Calculated properties

crystal  system  functional  remark  result
Ir45Ta30N25 in amorphous form  from a melt-quench simulation  PBEsol  a learned potential made the glass  min. N–N NN distance 2.28 Å; minimum N–Ta nearest-neighbour separation 1.90 Å; minimum N–Ir nearest-neighbour separation 1.95 Å; min. Ta–Ta NN distance 2.77 Å; minimum Ta–Ir nearest-neighbour separation 2.42 Å; min. Ir–Ir NN distance 2.47 Å
Ir36Ta54N10 in amorphous form  from a melt-quench simulation  PBEsol  not fully relaxed; a learned potential made the glass  min. N–N NN distance 2.37 Å; minimum N–Ir nearest-neighbour separation 2.04 Å; minimum N–Ta nearest-neighbour separation 1.98 Å; min. Ir–Ir NN distance 2.53 Å; minimum Ir–Ta nearest-neighbour separation 2.43 Å; min. Ta–Ta NN distance 2.66 Å